First-principles data

[DFT (LDA)] GeSiO4 in P-421m, (100) surface, 4.4 Å film: ionization potential (IP) = 7.99 eV
[MACE-MPA-0 (machine-learned potential)] SrRu2As2 in I4/mmm, (100) surface, 4.2 Å film: surface energy σ = 1.10 J/m²
[DFT-r2SCAN] WO2, (110) film, about 10 Å thick, with Se for the outermost O: DOS within ~0.2 eV of E_F = 0.362 states/eV per atom
[DFT-PBE] tetragonal Cd4MnTe5 in I-4, No. 82, neutral V_{Te} (next to 4 Cd), 30-atom cell: total spin magnetic moment of the cell = 15 Bohr magnetons, max. atomic spin moment m_s = 4.648 Bohr magnetons
[SevenNet-0 (machine-learned potential)] orthorhombic Pb2Ti2O5S in Amm2, No. 38: cell volume per atom = 15.9 Å³ per atom
[DFT-PBEsol] monoclinic GaAlNP(010) slab in Cm, No. 8, 7.0 Å film: average distance from each atom to its closest neighbor = 1.983 angstrom, film thickness (nucleus to nucleus) = 6.411 angstrom, shortest interatomic contact = 1.818 angstrom
[DFT-PBEsol] CuZr2, (001)-oriented slab, about 11 Å thick, with Ti for the outermost Zr: calculated bandgap = 0.00 eV
[PET-MAD-S 1.6 (machine-learned potential)] hexagonal Sc2Al(10-10) slab in P63/mmc, No. 194, 12.7 Å film: surface energy σ = 1.58 J/m²
[DFT-PBEsol] orthorhombic TaW(100) slab in Cmmm, No. 65, 8.1 Å film (remark: doubtful: it includes the strain energy of another functional's geometry): surface energy σ = 3.88 J/m²
[DFT-PBEsol] cubic Ru2FeSn(110) slab in Fm-3m, No. 225, 8.7 Å film: DOS within ~0.2 eV of E_F = 1.043 states/eV per atom, spin polarisation in the vicinity of the Fermi level = 23.67 %, max. atomic spin moment m_s = 2.919 Bohr magnetons
[PBE+D3(BJ)] 4H-tin disulfide, two-dimensional crystal, 5 layers (remark: doubtful): ionization potential (IP) = 6.57 eV; vs experimental value: SnS2 (P-3m1): ionisation energy 6.44 eV (single crystal, 300 K, slight surface contamination, possible band bending, XPS)
[DFT-PBE] trigonal CdHgZnS3(11-20) slab in P3m1, No. 156, 8.0 Å film: calculated minimum vertical band gap = 1.476 eV